Calculated properties

Q: What does PET-OMat-S (machine-learned potential) give for monoclinic GeSi3C3Sn [Cm]?
A: The Debye temperature Θ_D from the average sound velocity is 631.6 K.

Task: estimate the vdW-DF-cx result for Cd2MnS3 [P63mc] (remark: not the ground state; doubtful: it includes the strain energy of another functional's geometry).
Answer: formation enthalpy -0.64 eV atom⁻¹

Task: estimate the r2SCAN+rVV10 result for trigonal HfTiSe2Te2 [P-3m1].
Answer: DOS near E_F (about ±0.2 eV) 0.409 states/eV per atom

Q: What does HSE06+BSE give for monoclinic InMoO4F [C2/m]?
A: The E_b^exc of the direct-exciton ground state is 2.220 eV, the spectral position of the lowest-energy bright exciton is 3.835 eV and the n at 589 nm including e–h interaction is 1.823.